[AM05] NiPd (space group P3̄m1, no. 164): density of states within about 0.4 eV of the Fermi level = 1.584 states/eV per atom, spin polarisation near the Fermi level = -50.82 %, largest spin moment on one atom = 0.762 μB